Calculated properties

transition state of the gas-phase silylation NbH3Cp2 + Si2H6 → NbH2(SiH3)Cp2 + SiH4, singlet PES by ωB97X-D3(BJ) → breaking Nb–H bond length 1.75 Å, breaking-bond Nb-H MBO 0.65, r_Si–Si (bond being broken) 2.43 Å, Mayer BO (Si-Si, breaking) 0.73, r_Nb–Si (forming bond) 3.05 Å, Mayer bond order of the forming Nb-Si bond 0.38